First-principles data

According to PET-OMat-S (machine-learned potential), Al2NP (space group R3m) has a shear modulus (Hill average) of 60.83 GPa, a Young's modulus (Hill average) of 154.1 GPa, an elastic constant C11 of 184.1 GPa, an elastic constant C12 of 52.78 GPa, an elastic constant C13 of 67.70 GPa and an elastic constant C33 of 265.8 GPa.
At the SevenNet-0 (machine-learned potential) level, NbMnCoAl (space group F-43m) shows a shear modulus (Hill average) of 57.42 GPa, a Young's modulus (Hill average) of 156.4 GPa, an elastic constant C11 of 238.7 GPa, an elastic constant C12 of 163.0 GPa, an elastic constant C44 of 75.92 GPa and a Poisson's ratio (Hill average) of 0.361.
At the SevenNet-0 (machine-learned potential) level, Mo2W5 (space group Fmmm) shows a shear modulus (Hill average) of 26.19 GPa and a Young's modulus (Hill average) of 76.28 GPa.
At the PET-OMat-S (machine-learned potential) level, MgSeTeZn (space group R3m) shows a shear modulus (Hill average) of 18.37 GPa, a Young's modulus (Hill average) of 48.19 GPa, an elastic constant C11 of 75.45 GPa, an elastic constant C12 of 32.64 GPa, an elastic constant C13 of 23.27 GPa and an elastic constant C33 of 74.82 GPa.